compound; space group; system; functional; mean density of states in a window of roughly ±0.2 eV centred on EF [states/eV per atom]; strain energy per atom [meV/atom]; half-trace of the in-plane stress tensor (compression negative) [GPa]
ScZrN; P-6m2; -0.75% equibiaxial strain in (11-20); GGA-PBEsol; 0.360; 1.496; -2.122